Formula  Space group  Method  Result
RbLiU2Se5  No. 140  r²SCAN+rVV10 shifted to the HSE06 gap  long-wavelength refractive index 2.95; clamped-ion dielectric permittivity ε(∞) 8.68; refractive index at a wavelength of 589 nm 2.70; long-wavelength refractive-index anisotropy 0.653; birefringence (λ = 589 nm) 0.041; photon energy hν at the 1 per micron onset of direct absorption 1.14 eV
V2AuSn  No. 139  r²SCAN  logarithmic volume derivative of the magnetic moment 1.28; bulk modulus under hydrostatic loading 126 GPa